Formula & Case & Functional & Remark & Intrinsic coercive field from the maximum slope of the switching path, forward [MV/cm] & Intrinsic coercive field from the maximum slope of the switching path, backward [MV/cm] \\
\hline
In-doped polar orthorhombic HfO$_2$ (Pca2₁) with In on 6.25% of cation sites and charge-compensating vacancies on 1.56% of O sites & (111)-oriented film at +2% epitaxial strain, biaxial, one Hf$_{30}$In$_2$O$_{63}$ special quasirandom structure, uniform switching in which polar layers become spacers and vice versa & PBEsol & the same calculation in r2SCAN+rVV10 missed its lab check; another path to the same state is lower; real films switch at far lower fields & 14.3 & 14.6 \\
Be-doped polar orthorhombic Hf$_{0.5}$Zr$_{0.5}$O$_2$ (Pca2₁) with Be on 3.12% of cation sites and charge-compensating vacancies on 1.56% of O sites & (111)-oriented film at 0% epitaxial strain, biaxial, one Zr$_{16}$Hf$_{15}$BeO$_{63}$ special quasirandom structure, uniform switching in which polar layers become spacers and vice versa & r2SCAN & the same calculation in r2SCAN+rVV10 missed its lab check; real films switch at far lower fields & 11.4 & 11.1 \\
Ga-doped polar orthorhombic ZrO$_2$ (Pca2₁) with Ga on 6.25% of cation sites and charge-compensating vacancies on 1.56% of O sites & (001)-oriented film at -1% epitaxial strain, biaxial, one Zr$_{30}$Ga$_2$O$_{63}$ special quasirandom structure, uniform switching in which polar layers become spacers and vice versa & PBEsol & the same calculation in r2SCAN+rVV10 missed its lab check; real films switch at far lower fields & 6.5 & 3.5 \\
Mg-Si co-doped wurtzite AlN with 8.33% Mg and 8.33% Si on the cation sites & (0001) film, +1% biaxial strain, Al$_{40}$Mg$_4$Si$_4$N$_{48}$ SQS cell, homogeneous polarization switching via the h-BN-like structure & PBEsol & the same calculation in r2SCAN+rVV10 missed its lab check; real films switch at far lower fields & 30.8 & 31.0 \\
Hf$_{0.5}$Zr$_{0.5}$O$_2$ (Pca2₁) doped with Sn at 6.25% of the cation sublattice & (111) layer under equibiaxial strain of +2%, one Hf$_{15}$Zr$_{15}$Sn$_2$O$_{64}$ special quasi-random cell, domain-wall-free switching through Pbcm with oxygen displaced across the cation layers & LDA & the same calculation in r2SCAN+rVV10 missed its lab check; real films switch at far lower fields & 16.3 & 17.5 \\
germanium-doped wurtzite Zn$_{0.67}$Mg$_{0.33}$O (4.17% of the cation sites) with 4.17% compensating cation vacancies & zero stress, single Zn$_{28}$Mg$_{16}$Ge$_2$O$_{48}$ SQS, homogeneous polarization switching via the nonpolar h-BN-like phase & PBEsol & the same calculation in r2SCAN+rVV10 missed its lab check; real films switch at far lower fields & 8.4 & 8.9 \\
Gd-doped polar orthorhombic HfO$_2$ (Pca2₁) with Gd on 6.25% of cation sites and charge-compensating vacancies on 1.56% of O sites & (111) layer under equibiaxial strain of +2%, one Hf$_{30}$Gd$_2$O$_{63}$ special quasi-random cell, domain-wall-free switching through Pbcm with oxygen displaced across the cation layers & r2SCAN+rVV10 & this method missed its lab check; real films switch at far lower fields & 19.8 & 18.7 \\